Within revPBE0, ordered Sn₁.₅Si₁.₅N₄ (Cc) is found to have a volume per atom of 13 Å3/atom.

The Cu_Ir defect in Y₅Ir₂ (P1̄) (1 of 8 replaced) was studied in HSE06, where its DOS near E_F (about ±0.4 eV) equals 0.824 states/eV per atom.

a (110)-oriented TaNbWMo surface (P4mm) (9.0 Å thick film) was studied in LDA, where its DOS near E_F (about ±0.2 eV) equals 0.912 states/eV per atom.

a (100)-oriented In₃Al₂AsSb₄ surface (C2) (9.9 Å thick film) was studied in PBEsol, where its ionization potential (IP) equals 5.0 eV.